Simulation summary

* HfMo<sub>2</sub>(111) [Fd-3m] grown on MgAu(110) [Pm-3m], lattice match 4: r2SCAN+rVV10 work of separation 3.36 J m⁻², shortest interatomic distance across the interface 2.76 angstrom, V<sub>CPD</sub> 0.659 eV
* NbAs<sub>2</sub>(20-1) [C2/m] grown on TiN(100) [Fm-3m]: r2SCAN+rVV10 work of separation 1.39 J m⁻², shortest interatomic distance across the interface 2.71 angstrom, V<sub>CPD</sub> 2.40 eV
* Zr<sub>3</sub>Al<sub>3</sub>C<sub>5</sub>(0001) [P6<sub>3</sub>/mmc] grown on MgSiAs<sub>2</sub>(100) [I-42d]: r2SCAN+rVV10 (remark: this method failed a lab check: work of separation) work of separation 1.89 J m⁻²
* Al(100) [Fm-3m] grown on MnO(100) [Fm-3m]: r2SCAN+rVV10 (remark: this method failed a lab check: work of separation) work of separation 1.10 J m⁻²
* Im-3m Na(111) on Fm-3m Na2Te(111): r2SCAN+rVV10 (remark: this method failed a lab check: work of separation) work of separation 0.284 J m⁻²
* Pnma Sr3GeO(100) on Fd-3m Ge(110): r2SCAN+rVV10 work of separation 1.75 J m⁻², shortest interatomic distance across the interface 2.35 angstrom, interface dipole Δ -2.51 eV
* Ta<sub>2</sub>Se<sub>3</sub>(10-1) [P2<sub>1</sub>/m] grown on AgInO<sub>2</sub>(01-12) [R-3m]: r2SCAN+rVV10 (remark: this method failed a lab check: work of separation) work of separation 0.754 J m⁻²
* LaMg(100) [Pm-3m] grown on AuSn(10-10) [P6<sub>3</sub>/mmc]: r2SCAN+rVV10 work of separation 2.41 J m⁻², shortest interatomic distance across the interface 2.99 angstrom, V<sub>CPD</sub> -1.83 eV
* Fm-3m Pd(100) on Pnma SrNbO3(010): r2SCAN+rVV10 work of separation 2.88 J m⁻², shortest interatomic distance across the interface 2.25 angstrom, V<sub>CPD</sub> 3.12 eV
* WSi<sub>2</sub>(001) [I4/mmm] grown on MnIr(112) [P4/mmm]: r2SCAN+rVV10 work of separation 4.52 J m⁻², shortest interatomic distance across the interface 2.23 angstrom, V<sub>CPD</sub> 0.288 eV
* RbAu(100) [Pm-3m] grown on Ga<sub>2</sub>Te<sub>5</sub>(121) [I4/m], lattice match 2: r2SCAN+rVV10 work of separation 0.938 J m⁻², shortest interatomic distance across the interface 2.45 angstrom
* Co<sub>2</sub>FeGa(100) [Fm-3m] grown on BaMoO<sub>4</sub>(001) [I4<sub>1</sub>/a]: r2SCAN+rVV10 (remark: this method failed a lab check: work of separation) work of separation 0.986 J m⁻²